Computed values

## thortveitite-type scandium pyrogermanate, Cu-on-Ge substitution (Cu_Ge), 1 of 8 replaced
DFT-PBEsol results
substitution energy: 6.1 eV